Simulation summary

An O atom (in a molecule with no bond to the surface; bonded to C; accepting 2 H bonds from O) of intact adsorbed HCOOH on α-cristobalite SiO2(101) with 4.9 single silanols per nm² (coverage 0.61 per nm²) was studied in r²SCAN ΔSCF on r²SCAN+rVV10 geometries (remark: not checked against measurements), where its core-level O 1s binding-energy shift (relative to O bonded to C in gaseous HCOOH) equals -0.15 eV, its initial-state part of the O 1s shift (relative to O bonded to C in gaseous HCOOH) equals 0.92 eV and its final-state (screening) part of the O 1s shift (relative to O bonded to C in gaseous HCOOH) equals -1.07 eV. NiSi in Pnma (MnP-type structure, axes b < a < c, in compression along [100], other stresses relaxed) was studied in RPBE (remark: not well converged with the k-mesh, so an early peak may not be real), where its true compressive stress (at 12% compressive strain) equals 26.5 GPa, its true compressive stress (at 14% compressive strain) equals 32.2 GPa, its true compressive stress (at 15% compressive strain) equals 35.4 GPa, its true compressive stress (at 16% compressive strain) equals 38.4 GPa, its true compressive stress (at 16.5% compressive strain) equals 38.6 GPa and its true compressive stress (at 16.8% compressive strain) equals 38.5 GPa. Within HSE06 on r²SCAN geometries, an In atom (bonded to 5 O; 2.80 Å from the defect) at interstitial H (charge -1; as a hydroxyl; nearest metals Ga at 2.5 Å, Zn at 2.7 Å, In at 2.8 Å, In at 3.1 Å and In at 3.1 Å) in low-density a-InGaZnO4 (ρ = 4.75 g/cm³) (remark: such values missed their lab check, which had only other elements; a learned potential made the glass; metals trap two of the electrons, and in HSE06 such forms are almost never as stable as charge +1; includes a lasting rearrangement of the glass) is found to have a quadrupole coupling C_Q of ¹¹⁵In of -393 MHz. Within ωB97M-V//ωB97X-D3(BJ), the gas-phase dissociative ionization e⁻ + GeMe2(OMe)2 → GeMe2(OMe)⁺ + OCH3 + 2 e⁻ (remark: not checked against measurements) is found to have a thermochemical threshold energy at 0 K of 10.29 eV. Within LAK on r²SCAN geometries, an O atom (bonded to 3 In; 2.98 Å from the defect) at interstitial H (charge -1; as a hydroxyl; nearest metals Ga at 2.5 Å, In at 2.6 Å, In at 2.8 Å, In at 2.9 Å and In at 3.0 Å) in amorphous In-Ga oxide (In:Ga = 1:1) (remark: such values missed their lab check; a learned potential made the glass; metals trap two of the electrons, and in HSE06 such forms are almost never as stable as charge +1; includes a lasting rearrangement of the glass) is found to have a quadrupole coupling C_Q of ¹⁷O of 3.19 MHz. Within scalar-relativistic r²SCAN, the isolated neutral Ge–Tl diatomic system (lowest state found, φ defined by V(r) = (Z_1Z_2e²/4πε_0r)φ(r)) (remark: not checked against measurements) is found to have a screening function (0.35 Å apart) of 0.0839, a screening function (0.4 Å apart) of 0.0661, a screening function (0.45 Å apart) of 0.0526, a screening function (0.5 Å apart) of 0.0417, a screening function (0.6 Å apart) of 0.0264 and a screening function (0.7 Å apart) of 0.0175. Within RPBE, Rh in Fm-3m (under (110)[001] shear, all other stress components relaxed) is found to have a true shear stress (at 1.4% shear strain) of 2.45 GPa, a true shear stress (at 3.5% shear strain) of 6.09 GPa, a true shear stress (at 7% shear strain) of 11.9 GPa and a true shear stress (at 10.5% shear strain) of 17.1 GPa. An ordered monolayer of the amine C6H7N (R-NH2 → RNH2*, R = phenyl) on unfunctionalized TiN(100) (coverage 3.2 molecules nm⁻², 2 per surface cell) was studied in optB88-vdW on rev-vdW-DF2 geometries (remark: not checked against measurements; noisy by about 0.05 eV), where its work function of the uncoated surface equals 3.19 eV. substitutional Ga on the W site in freestanding 2H-WSe2 monolayer was studied in rev-vdW-DF2 (remark: such values missed their lab check), where its transition level above valence band (+1/0) equals -0.05 eV, its transition level below conduction band (+1/0) equals 1.65 eV, its transition level relative to the vacuum level (+1/0) equals -5.37 eV, its transition level above valence band (0/-1) equals 0.85 eV, its transition level below conduction band (0/-1) equals 0.75 eV and its transition level relative to the vacuum level (0/-1) equals -4.46 eV. A carbon interstitial (C_i) in AlNi in Pm-3m (another low-lying interstitial site, carbon adjacent to 2 aluminum and 4 nickel atoms, 1.43 Å from the nearest aluminum position in the perfect crystal) was studied in r²SCAN+rVV10 on rescaled r²SCAN geometries (remark: not checked against measurements), where its relative energy (above r2SCAN's most stable site, which has C next to 2 Ni and 4 Al; without zero-point energy) equals 0.01 eV. The reaction Ga(CH3)3(g) → Ga(CH3)2* + CH3* (dissociative adsorption; Ga(CH3)2 goes to the N atom and CH3 to the Ga atom) at two bonded surface atoms (bare Ga and bare N) on GaN(10-10) surface without adsorbates (lateral cell area of 1.32 nm²) was studied in r²SCAN+rVV10 (remark: not checked against measurements), where its adsorption energy before reaction (negative if bound) equals -1.67 eV and its reaction energy (from the separated reactants to the product) equals -2.57 eV. Within LAK with a full core hole on r²SCAN geometries, an O atom (neighbours Ga at 1.88 Å (which has 4 O), Zn at 2.02 Å (4 O), In at 2.15 Å (6 O), Zn at 2.19 Å (5 O)) in amorphous phase of In-Ga-Zn-O with 5:1:6 cation stoichiometry (defect-free quenched configuration #2, spectral broadening 1 eV, measured ZnO peak used as the energy calibration standard) (remark: not checked against measurements; a learned potential made the glass) is found to have a peak cross-section of the O K-edge absorption (1st of 2 peaks) of 1.13 Mb and a peak cross-section of the O K-edge absorption (2nd of 2 peaks) of 0.86 Mb.